Within r2SCANh, PbLa7GaAl7O24 [P1] is found to have a calculated Eg^SOC of 1.80 eV and a formation energy ΔEcp relative to the most competing phases of 34 meV atom⁻¹. Zn7GeF16 [Pm] was studied in HSE, where its calculated Eg^SOC equals 4.24 eV.